| formula | space group | system | theory | net p-electron spin within the atom's projector augmented-wave sphere [electrons] |
|---|---|---|---|---|
| monoclinic hafnia | P2₁/c | complex of a N-for-O substitution and a Zr-for-Hf substitution, charge +2, spin 1/2, on the O site with 3 Hf at a mean 2.08 Å, about C1 symmetry, nucleus: O with 1 N at 1.38 Å, 2 Hf at 2.26 to 2.28 Å and 1 Zr at 2.28 Å, 1.38 Å from the atom with the most spin | HSE06 | 0.086 |